Relaxed structures from a DFT study of interstitial F at the Al core of the 30° Shockley partial in AlP (F-43m)

They can include metastable forms and reference structures, such as a clean host or a free molecule. Learned potentials proposed many of the starting structures, and made any amorphous part.

The defect in the perfect supercell (Al288FP288, charge +1), relaxed in r2SCAN:
577
Lattice="20.1282 -18.9771 0 20.1282 18.9771 0 0 0 15.4947" pbc="T T T"
P 20.128 -16.601 0.001
Al 22.366 -15.813 0.001
P 15.66 -13.42 0.001
P 22.364 -13.441 0.001
Al 24.599 -12.655 0.002
Al 17.898 -12.638 0.001
P 11.182 -10.265 0.001
P 17.896 -10.269 0
P 24.599 -10.281 0.001
Al 13.42 -9.479 0.001
Al 20.133 -9.483 0
Al 26.833 -9.497 0.004
P 13.42 -7.109 0
P 20.134 -7.113 0
P 26.843 -7.118 -0.001
Al 8.944 -6.322 0
Al 15.658 -6.323 0
Al 22.369 -6.323 0
Al 29.081 -6.346 0.015
P 8.943 -3.951 0
P 15.658 -3.953 0
P 22.37 -3.951 -0.001
Al 4.469 -3.163 0
Al 11.181 -3.165 0
Al 17.895 -3.165 0
Al 24.603 -3.158 0
P 4.468 -0.792 0
P 11.181 -0.794 0
P 17.895 -0.794 0
P 24.604 -0.787 0
P 38.017 -0.787 0
P 31.301 -0.674 0.018
Al 0.003 0.004 0.001
Al 6.706 -0.006 0
Al 13.419 -0.009 0.001
Al 20.13 -0.001 0
Al 26.833 0.012 0.004
Al 33.561 0.063 0.023
P 6.704 2.365 0
P 13.42 2.362 0.001
P 20.13 2.371 0
P 26.837 2.382 0.001
P 33.55 2.419 0.005
Al 8.943 3.146 0.001
Al 15.658 3.146 0.001
Al 22.364 3.165 0
Al 29.065 3.192 0.006
Al 35.794 3.192 0.004
P 8.94 5.518 0.001
P 15.659 5.517 0.003
P 22.364 5.536 0
P 29.071 5.557 0.002
Al 11.179 6.29 0.004
Al 17.893 6.315 0.002
Al 24.599 6.33 0
Al 31.309 6.344 0.002
P 11.18 8.662 0.005
P 17.892 8.69 0.002
P 24.599 8.701 0
Al 13.437 9.389 0.033
Al 20.129 9.485 0
Al 26.835 9.496 0
P 20.126 11.859 0.001
P 26.834 11.867 0
Al 22.364 12.652 0
P 22.358 15.023 0
Al 17.893 15.816 0.001
Al 31.243 -3.014 0.119
P 13.447 11.758 0.052
Al 19.013 -15.807 1.938
P 19.011 -13.437 1.937
P 25.717 -13.446 1.937
Al 14.539 -12.636 1.939
Al 21.248 -12.649 1.938
P 14.539 -10.268 1.938
P 21.247 -10.277 1.937
P 27.954 -10.288 1.938
Al 10.062 -9.479 1.938
Al 16.776 -9.482 1.938
Al 23.482 -9.489 1.938
P 10.062 -7.109 1.937
P 16.777 -7.112 1.937
P 23.486 -7.116 1.936
P 30.189 -7.134 1.945
Al 12.3 -6.322 1.937
Al 19.014 -6.324 1.937
Al 25.72 -6.327 1.938
Al 32.412 -6.346 1.939
P 5.586 -3.951 1.937
P 12.301 -3.952 1.937
P 19.015 -3.954 1.936
P 25.724 -3.954 1.935
P 32.433 -3.959 1.926
Al 7.824 -3.163 1.937
Al 14.539 -3.166 1.937
Al 21.25 -3.162 1.937
Al 27.955 -3.162 1.939
Al 34.667 -3.146 1.941
P 1.115 -0.789 1.938
P 7.824 -0.792 1.937
P 14.539 -0.795 1.937
P 21.25 -0.79 1.937
P 27.958 -0.787 1.936
P 34.666 -0.778 1.939
Al 3.354 0.001 1.937
Al 10.062 -0.008 1.938
Al 16.776 -0.008 1.937
Al 23.483 0.003 1.937
Al 36.907 0.013 1.939
P 3.353 2.372 1.938
P 10.062 2.364 1.938
P 16.777 2.364 1.938
P 23.484 2.375 1.937
P 30.186 2.415 1.948
P 36.903 2.382 1.937
Al 12.3 3.145 1.939
Al 5.59 3.159 1.937
Al 19.011 3.158 1.938
Al 25.717 3.171 1.939
Al 32.427 3.193 1.947
P 12.302 5.517 1.942
P 19.012 5.531 1.938
P 25.718 5.541 1.937
P 32.428 5.558 1.94
Al 7.825 6.314 1.938
Al 14.544 6.286 1.948
Al 21.247 6.325 1.937
Al 27.951 6.341 1.94
P 21.245 8.698 1.937
P 27.953 8.71 1.938
Al 10.062 9.464 1.94
Al 16.779 9.481 1.939
Al 23.481 9.491 1.937
P 16.768 11.86 1.935
P 23.479 11.863 1.937
Al 19.009 12.651 1.937
Al 25.716 12.656 1.937
P 19.003 15.024 1.937
Al 21.244 15.817 1.936
Al 30.171 0.057 1.972
P 14.555 8.654 1.966
Al 20.129 -18.972 3.874
P 20.127 -16.602 3.874
Al 22.365 -15.812 3.874
P 15.655 -13.434 3.874
P 22.364 -13.441 3.874
Al 24.601 -12.653 3.874
Al 17.893 -12.645 3.874
P 11.181 -10.267 3.875
P 17.893 -10.275 3.874
P 24.601 -10.281 3.874
Al 13.419 -9.48 3.875
Al 20.13 -9.486 3.874
Al 26.836 -9.494 3.875
P 13.42 -7.111 3.874
P 20.132 -7.115 3.873
P 26.838 -7.12 3.874
Al 8.943 -6.32 3.874
Al 15.658 -6.324 3.874
Al 22.367 -6.325 3.874
Al 29.069 -6.33 3.88
P 8.943 -3.95 3.874
P 15.659 -3.954 3.874
P 22.37 -3.953 3.873
P 29.078 -3.956 3.872
P 35.779 -3.949 3.872
Al 4.469 -3.161 3.873
Al 11.181 -3.164 3.874
Al 17.896 -3.166 3.873
Al 24.604 -3.161 3.874
Al 31.309 -3.161 3.878
P 4.47 -0.789 3.874
P 11.182 -0.793 3.874
P 17.896 -0.796 3.873
P 24.603 -0.789 3.874
P 31.312 -0.786 3.872
P 38.018 -0.786 3.874
Al 6.708 -0.001 3.874
Al 13.42 -0.009 3.875
Al 20.13 -0.002 3.874
Al 26.834 0.005 3.876
Al 33.546 0.015 3.878
P 6.708 2.37 3.874
P 13.421 2.363 3.876
P 20.13 2.37 3.874
P 26.837 2.377 3.875
P 33.546 2.383 3.875
Al 15.659 3.145 3.878
Al 8.945 3.156 3.874
Al 22.364 3.164 3.874
Al 29.065 3.188 3.885
Al 35.785 3.174 3.875
P 8.945 5.53 3.874
P 15.663 5.516 3.883
P 22.365 5.536 3.873
P 29.07 5.555 3.878
Al 11.183 6.312 3.875
Al 17.895 6.32 3.875
Al 24.599 6.331 3.874
Al 31.308 6.342 3.877
P 11.184 8.688 3.876
P 17.894 8.696 3.876
P 24.599 8.702 3.874
Al 13.418 9.478 3.877
Al 20.13 9.488 3.875
Al 26.834 9.499 3.873
P 13.418 11.859 3.871
P 20.124 11.862 3.874
P 26.834 11.868 3.874
Al 15.654 12.653 3.873
Al 22.362 12.654 3.873
P 22.358 15.025 3.873
Al 17.891 15.82 3.874
Al 19.011 -15.809 5.81
P 19.01 -13.438 5.81
P 25.719 -13.444 5.81
Al 14.537 -12.642 5.81
Al 21.247 -12.649 5.81
P 14.537 -10.273 5.81
P 21.248 -10.278 5.81
P 27.956 -10.284 5.811
Al 10.061 -9.477 5.81
Al 16.775 -9.485 5.81
Al 23.483 -9.489 5.81
P 10.062 -7.108 5.81
P 16.776 -7.114 5.81
P 23.485 -7.117 5.81
P 30.194 -7.122 5.811
Al 12.3 -6.322 5.81
Al 19.013 -6.326 5.81
Al 25.718 -6.327 5.811
Al 32.427 -6.329 5.811
P 12.301 -3.952 5.81
P 19.015 -3.955 5.811
P 25.724 -3.954 5.811
P 32.431 -3.954 5.811
P 5.586 -3.95 5.81
Al 7.824 -3.162 5.81
Al 14.539 -3.166 5.81
Al 21.25 -3.163 5.811
Al 27.956 -3.16 5.811
Al 34.666 -3.155 5.811
P 1.115 -0.788 5.81
P 7.825 -0.79 5.81
P 14.54 -0.796 5.81
P 21.249 -0.792 5.81
P 27.958 -0.789 5.81
P 34.664 -0.784 5.81
Al 3.354 0.002 5.81
Al 10.063 -0.004 5.81
Al 16.777 -0.011 5.81
Al 23.482 0.002 5.81
Al 30.19 0.008 5.81
Al 36.903 0.009 5.81
P 3.353 2.373 5.81
P 10.064 2.368 5.81
P 16.781 2.358 5.81
P 23.482 2.373 5.81
P 30.191 2.38 5.81
P 36.901 2.379 5.81
Al 5.59 3.161 5.81
Al 12.302 3.153 5.81
Al 19.012 3.159 5.81
Al 25.715 3.168 5.81
Al 32.426 3.176 5.81
P 12.302 5.526 5.81
P 19.013 5.532 5.81
P 25.717 5.54 5.81
P 32.428 5.545 5.81
Al 7.827 6.319 5.81
Al 14.538 6.315 5.81
Al 21.248 6.326 5.81
Al 27.948 6.345 5.81
P 14.538 8.693 5.81
P 21.247 8.699 5.81
P 27.951 8.713 5.81
Al 10.062 9.48 5.811
Al 16.774 9.487 5.81
Al 23.482 9.492 5.81
P 16.769 11.862 5.811
P 23.479 11.864 5.81
Al 19.008 12.653 5.811
Al 25.715 12.657 5.81
P 19.004 15.026 5.811
Al 21.244 15.817 5.811
Al 20.129 -18.972 7.747
P 20.127 -16.601 7.747
Al 22.365 -15.812 7.747
P 15.655 -13.434 7.747
P 22.364 -13.441 7.747
Al 24.601 -12.653 7.747
Al 17.893 -12.645 7.747
P 11.181 -10.266 7.746
P 17.893 -10.275 7.747
P 24.602 -10.28 7.747
Al 13.419 -9.48 7.746
Al 20.13 -9.486 7.747
Al 26.836 -9.494 7.746
P 13.42 -7.111 7.747
P 20.132 -7.115 7.748
P 26.838 -7.12 7.747
Al 8.943 -6.321 7.747
Al 15.657 -6.324 7.747
Al 22.367 -6.325 7.747
Al 29.069 -6.33 7.741
P 8.943 -3.95 7.747
P 15.658 -3.954 7.747
P 22.37 -3.953 7.748
P 29.078 -3.956 7.749
P 35.779 -3.949 7.75
Al 4.469 -3.161 7.748
Al 11.181 -3.164 7.747
Al 17.895 -3.166 7.747
Al 24.604 -3.161 7.747
Al 31.309 -3.161 7.746
P 4.47 -0.79 7.747
P 11.182 -0.794 7.747
P 17.896 -0.796 7.748
P 24.603 -0.789 7.747
P 31.312 -0.786 7.748
P 38.018 -0.786 7.747
Al 6.708 -0.002 7.747
Al 13.42 -0.009 7.746
Al 20.13 -0.002 7.747
Al 26.834 0.005 7.745
Al 33.546 0.015 7.743
P 6.708 2.37 7.747
P 13.421 2.362 7.745
P 20.13 2.37 7.747
P 26.837 2.377 7.746
P 33.546 2.384 7.746
Al 15.66 3.145 7.743
Al 8.945 3.156 7.747
Al 22.364 3.164 7.747
Al 29.064 3.189 7.735
Al 35.785 3.174 7.746
P 8.945 5.529 7.747
P 15.664 5.515 7.737
P 22.365 5.536 7.747
P 29.069 5.556 7.742
Al 11.183 6.312 7.746
Al 17.895 6.32 7.746
Al 24.599 6.331 7.747
Al 31.308 6.343 7.743
P 11.184 8.688 7.745
P 17.894 8.696 7.745
P 24.599 8.702 7.747
Al 13.417 9.478 7.744
Al 20.13 9.488 7.746
Al 26.834 9.499 7.747
P 20.124 11.861 7.747
P 26.834 11.868 7.747
Al 15.654 12.653 7.748
Al 22.362 12.654 7.747
P 22.358 15.025 7.748
Al 17.891 15.82 7.747
P 13.417 11.859 7.75
Al 30.17 0.06 9.646
Al 19.013 -15.807 9.683
P 19.011 -13.437 9.684
P 25.717 -13.446 9.683
Al 14.539 -12.635 9.681
Al 21.248 -12.649 9.683
P 14.539 -10.267 9.683
P 21.248 -10.277 9.684
P 27.954 -10.288 9.683
Al 10.062 -9.479 9.683
Al 16.776 -9.481 9.683
Al 23.483 -9.489 9.683
P 10.062 -7.109 9.684
P 16.777 -7.112 9.684
P 23.487 -7.116 9.685
P 30.189 -7.134 9.677
Al 12.3 -6.322 9.684
Al 19.014 -6.324 9.684
Al 25.72 -6.327 9.684
Al 32.413 -6.346 9.683
P 5.586 -3.951 9.684
P 12.301 -3.952 9.684
P 19.015 -3.954 9.685
P 25.725 -3.953 9.687
P 32.433 -3.958 9.698
Al 7.824 -3.163 9.684
Al 14.539 -3.166 9.684
Al 21.25 -3.162 9.684
Al 27.956 -3.161 9.682
Al 34.666 -3.146 9.681
P 1.115 -0.789 9.683
P 7.824 -0.793 9.684
P 14.539 -0.795 9.683
P 21.25 -0.79 9.684
P 27.957 -0.787 9.684
P 34.666 -0.778 9.682
Al 3.354 0.001 9.684
Al 10.062 -0.008 9.683
Al 16.776 -0.008 9.684
Al 23.483 0.004 9.683
Al 36.907 0.013 9.682
P 3.353 2.372 9.683
P 10.062 2.363 9.682
P 16.777 2.364 9.682
P 23.484 2.375 9.684
P 30.185 2.417 9.671
P 36.903 2.382 9.683
Al 12.3 3.145 9.682
Al 5.59 3.159 9.684
Al 19.011 3.158 9.683
Al 25.717 3.171 9.682
Al 32.427 3.193 9.674
P 12.302 5.516 9.679
P 19.012 5.531 9.683
P 25.718 5.541 9.683
P 32.428 5.558 9.68
Al 7.825 6.314 9.683
Al 14.545 6.285 9.672
Al 21.247 6.325 9.684
Al 27.951 6.341 9.681
P 14.555 8.652 9.653
P 21.245 8.698 9.684
P 27.953 8.71 9.683
Al 10.062 9.464 9.681
Al 16.779 9.48 9.682
Al 23.481 9.491 9.684
P 16.768 11.86 9.686
P 23.479 11.863 9.684
Al 19.009 12.651 9.684
Al 25.716 12.655 9.684
P 19.003 15.024 9.684
Al 21.244 15.817 9.685
Al 31.243 -3.005 11.503
P 20.128 -16.602 11.62
Al 22.366 -15.813 11.62
P 15.66 -13.42 11.619
P 22.364 -13.441 11.62
Al 24.6 -12.655 11.619
Al 17.898 -12.638 11.62
P 11.182 -10.265 11.62
P 17.896 -10.269 11.621
P 24.599 -10.28 11.62
Al 13.42 -9.479 11.62
Al 20.133 -9.483 11.621
Al 26.834 -9.496 11.617
P 13.42 -7.109 11.621
P 20.134 -7.112 11.621
P 26.844 -7.117 11.622
Al 8.944 -6.322 11.621
Al 15.658 -6.323 11.621
Al 22.369 -6.323 11.621
Al 29.081 -6.345 11.607
P 8.943 -3.952 11.621
P 15.658 -3.953 11.621
P 22.37 -3.951 11.622
P 29.087 -3.958 11.632
P 35.766 -3.959 11.624
Al 4.469 -3.163 11.621
Al 11.181 -3.165 11.621
Al 17.895 -3.165 11.621
Al 24.603 -3.158 11.621
P 4.468 -0.792 11.621
P 11.181 -0.794 11.62
P 17.895 -0.794 11.621
P 24.604 -0.787 11.621
P 38.017 -0.787 11.621
P 31.299 -0.668 11.6
Al 0.003 0.004 11.619
Al 6.706 -0.006 11.621
Al 13.419 -0.009 11.62
Al 20.13 -0.001 11.621
Al 26.833 0.012 11.617
Al 33.561 0.064 11.597
P 6.704 2.365 11.621
P 13.42 2.362 11.62
P 20.13 2.371 11.621
P 26.837 2.382 11.62
P 33.551 2.42 11.615
Al 8.942 3.146 11.62
Al 15.658 3.146 11.62
Al 22.364 3.165 11.621
Al 29.065 3.192 11.615
Al 35.794 3.192 11.617
P 8.94 5.517 11.619
P 15.659 5.517 11.618
P 22.364 5.536 11.621
P 29.071 5.557 11.619
Al 11.179 6.289 11.617
Al 17.893 6.315 11.619
Al 24.599 6.33 11.621
Al 31.309 6.344 11.619
P 11.179 8.662 11.617
P 17.892 8.69 11.619
P 24.599 8.701 11.621
Al 13.438 9.384 11.587
Al 20.129 9.485 11.621
Al 26.835 9.496 11.62
P 13.449 11.751 11.566
P 20.126 11.859 11.619
P 26.834 11.866 11.621
Al 15.663 12.631 11.634
Al 22.364 12.652 11.621
P 22.358 15.023 11.621
Al 17.892 15.815 11.621
F 32.433 -5.077 13.533
Al 19.027 -15.791 13.558
P 25.705 -13.459 13.558
P 19.017 -13.424 13.558
Al 14.541 -12.633 13.558
Al 21.254 -12.642 13.558
P 14.539 -10.266 13.558
P 21.251 -10.272 13.558
P 27.92 -10.323 13.558
Al 10.062 -9.478 13.558
Al 16.777 -9.48 13.558
Al 23.486 -9.485 13.558
P 30.132 -7.222 13.558
P 10.063 -7.109 13.558
P 16.777 -7.111 13.558
P 23.49 -7.113 13.558
Al 32.428 -6.866 13.556
Al 12.301 -6.322 13.558
Al 19.014 -6.323 13.558
Al 25.723 -6.323 13.558
P 5.586 -3.952 13.558
P 12.301 -3.952 13.558
P 19.015 -3.952 13.558
P 25.727 -3.949 13.558
P 32.429 -3.329 13.558
Al 7.825 -3.164 13.558
Al 14.538 -3.165 13.558
Al 21.249 -3.161 13.558
Al 27.954 -3.147 13.558
Al 34.801 -3.009 13.559
P 1.112 -0.792 13.558
P 7.824 -0.793 13.558
P 14.539 -0.795 13.558
P 21.25 -0.789 13.558
P 27.955 -0.778 13.558
P 34.687 -0.67 13.558
Al 3.351 -0.003 13.558
Al 10.062 -0.009 13.558
Al 16.776 -0.008 13.558
Al 23.483 0.004 13.558
Al 30.165 0.063 13.557
Al 36.945 0.058 13.558
P 3.347 2.367 13.558
P 10.062 2.362 13.558
P 16.777 2.363 13.558
P 23.484 2.375 13.558
P 30.186 2.419 13.558
P 36.916 2.416 13.558
Al 5.584 3.149 13.558
Al 12.3 3.143 13.558
Al 19.011 3.158 13.558
Al 25.717 3.171 13.558
Al 32.429 3.196 13.558
P 12.3 5.515 13.558
P 19.011 5.531 13.558
P 25.719 5.541 13.558
P 32.429 5.56 13.558
Al 7.812 6.287 13.558
Al 14.541 6.29 13.558
Al 21.246 6.325 13.558
Al 27.951 6.341 13.558
P 14.542 8.662 13.558
P 21.245 8.697 13.558
P 27.953 8.71 13.558
Al 10.025 9.387 13.558
Al 16.776 9.466 13.558
Al 23.482 9.49 13.558
P 16.78 11.844 13.558
P 23.479 11.862 13.558
Al 19.017 12.648 13.558
Al 25.716 12.654 13.558
P 19.002 15.021 13.558
Al 21.244 15.815 13.558
P 29.085 -3.959 15.484
P 35.767 -3.958 15.492
Al 15.663 12.632 15.482
